Simulation summary

| formula | symmetry | case | method | remark | ¹⁸⁹Os isotropic hyperfine coupling constant [MHz] |
|---|---|---|---|---|---|
| monoclinic HfO2 | #14 | Os_Hf, charge 0, spin 1, about C1 symmetry, nucleus: Os with 6 O at 1.94 to 2.17 Å, part of the defect and with the most spin | PBEsol on HSE06 geometries | transition-metal guests' couplings missed their lab check; much of the isotropic part may be the PAW potential's error; the PAW potential made test molecules' isotropic parts too large; the orbital term is left out, and may be large; the isotropic part lacks core polarization | -170 |